DFT results

| Compound | Space group | System | Functional | Mean density of states in a window of roughly ±0.4 eV centred on EF [states/eV per atom] |
|---|---|---|---|---|
| La4Pt | I4/m | neutral C interstitial, 25-atom cell | PBEsol | 1.217 |